First-principles data

zirconium ditelluride (#166) was studied in r2SCAN+rVV10, where its average volume per atom equals 32.1 Å3/atom.

Within DFT (r2SCAN), VCu2 (#191) is found to have an average volume per atom of 12.2 Å3/atom.

Within r2SCAN+rVV10, RbZnBrCl2 (#11) is found to have an average volume per atom of 30.6 Å3/atom.

BaCuPuSe3 (#63) was studied in r2SCAN+rVV10, where its average volume per atom equals 26.3 Å3/atom.